First-principles data

hydroxyl-covered monoclinic ZrO2(-111) with a bridging OH density of 4.5 × 10¹⁴ cm⁻², surface Zr atom (bonded to 6 O, and to N of the adsorbate; 1.5 Å below the adsorbate-free surface's top heavy atom) beside the adsorbed product of the step O-Hf(NMe2)3* + H2O → O-Hf(NMe2)2(OH)* + HNMe2 (earlier: Hf(NMe2)4 binds at O-H and loses NMe2 as HNMe2), at a coverage of 0.75/nm² by r2SCAN ΔSCF on r2SCAN+rVV10 geometries (remark: its lab check passed, but had no case like this; the product may have lower forms; less sure for a transition metal in a compound) => Zr 3d5/2 chemical shift referenced to the substrate's own Zr 3d5/2 line -0.08 eV, Zr 3d5/2 initial-state shift vs. the substrate line -0.09 eV, final-state (screening) contribution to the Zr 3d5/2 binding energy shift from the substrate line 0.01 eV
amorphous Al2SiO5, reaction Si-O + HCl → Si-Cl + H-O of one molecule with one Si-O bond, at one 1.61 Å bond picked as typical, with the attacked Si bonded to 4 O, and the leaving O to 2 Si at an angle of 144° to the bond, in the product by r2SCAN+rVV10 (remark: a learned potential made the glass; other bonds change too) => net charge on the attacked Si by Bader partitioning 3.14 e, AIM charge on the departing oxygen atom -1.53 e, Bader charge q of the Cl from the incoming molecule -0.74 e, AIM charge on the hydrogen atom being transferred 0.67 e